First-principles data

Calculations on a neutral Sc-on-Ti antisite in ScTiN [Pnma] (24-atom cell) with DFT (PBEsol) yield a mean density of states in a window of roughly ±0.4 eV centred on EF of 0.780 states/eV per atom.

With r2SCAN+D4, we obtain for AlB7N4P4 [Cm] a mean density of states in a window of roughly ±0.4 eV centred on EF of 0.060 states/eV per atom.

Calculations on a neutral Ir vacancy (site 2 of 2) in WRuIr2O8 [Cmm2] (24-atom cell) with r2SCAN+rVV10 yield a mean density of states in a window of roughly ±0.4 eV centred on EF of 0.435 states/eV per atom.

Calculations on Ti substituting for Sc in Sc2FeCo3 [R-3m] (1 in 8) with r2SCAN+rVV10 (remark: doubtful) yield a mean density of states in a window of roughly ±0.4 eV centred on EF of 0.714 states/eV per atom, a spin polarization near EF of -40.38 %, a M_tot per cell of 19.49 μ_B and a largest on-site spin moment of 2.600 μ_B.

Calculations on the (11-20) face of trigonal RbScGeBr6 [#149] (10.5 Å thick film) with DFT (r2SCAN) yield a calculated energy band gap of 2.9 eV.

With DFT (r2SCAN), we obtain for orthorhombic Sc4ZrTi6Mn5P8 [#35] (remark: doubtful) a ρ of 4.882 g/cm3, a mean nearest-neighbour (NN) spacing of 2.582 angstrom, a lattice constant a of 7.276 angstrom, a lattice constant b of 7.330 angstrom, a unit cell dimension c of 13.79 angstrom and a mean interatomic distance between zirconium and its 5 nearest neighbouring atoms of 2.665 angstrom.

Calculations on orthorhombic LiCuZnHfS4 [#16] with vdW-DF3-opt2 yield a V/N of 20 Å³/atom.

With HSE12s, we obtain for Bi substituting for Ge in Fe2Pt5Ge [Pbam] (1 in 4) a mean density of states in a window of roughly ±0.4 eV centred on EF of 0.207 states/eV per atom, a M_tot per cell of 0.000 μ_B and a largest on-site spin moment of 3.656 μ_B.

Calculations on tetragonal Pt8Al21 [#88] with hybrid DFT (HSE06) yield a mean density of states in a window of roughly ±0.4 eV centred on EF of 0.168 states/eV per atom.

Calculations on the (101) face of tetragonal HfVAu4 [#123] (9.6 Å thick film) with hybrid DFT (HSE06) yield a work function φ of 4.8 eV.

With DFT (PBEsol), we obtain for a neutral C interstitial in BaIr [P63/mmc] (32-atom cell) (remark: doubtful) a mean density of states in a window of roughly ±0.4 eV centred on EF of 0.570 states/eV per atom.

With PBEsol+DMFT, we obtain for the (100) surface of Nb2O3 [C2/c] (8.2 Å film) a highest long-lived on-site d-electron moment in the paramagnetic (PM) phase of 0.048 μ_B, a largest instantaneous d-electron local moment of 1.503 μ_B and a m*/m_band of 1.089.

Calculations on the (110) surface of DyS [Fm-3m] (7.8 Å film) with DFT (PBEsol) (remark: not the ground state) yield a magnetic moment per atom of 2.2 Bohr magnetons per atom.

With DFT (r2SCAN), we obtain for tetragonal Fe4Ni5 [#139] a mean density of states in a window of roughly ±0.2 eV centred on EF of 0.872 states/eV per atom, a spin polarization near EF of -68.64 % and a largest on-site spin moment of 3.051 μ_B.

With DFT (PBEsol), we obtain for NbNi2 [Cmcm] a lattice constant a of 7.779 angstrom, a lattice constant b of 4.466 angstrom, a unit cell dimension c of 4.418 angstrom, a ρ of 9.102 g/cm3, a mean nearest-neighbour (NN) spacing of 2.523 angstrom and a closest atom–atom distance of 2.523 angstrom.

Calculations on a neutral Si-on-Co antisite defect (next to 8 Co) in cubic Co3Si [#225] (in the cobalt-rich limit, using a cell of 32 atoms) with hybrid DFT (HSE06) (remark: doubtful: it includes the strain energy of another functional's geometry) yield a formation energy E_f of -1.3 eV.